Simulation summary

## an antiparallel bilayer of CdI2-type ZnBr2 sliding from AbC AcB to AbC BaC stacking, sites lettered from the bottom, anions in capitals
rev-vdW-DF2 results
remark: not checked against measurements; sensitive to the choice of valence shells
γDW (shear, Frenkel-Kontorova): 0.379 eV/nm
γDW (tensile, Frenkel-Kontorova): 0.685 eV/nm
tensile domain wall width (Frenkel-Kontorova model): 5.59 nm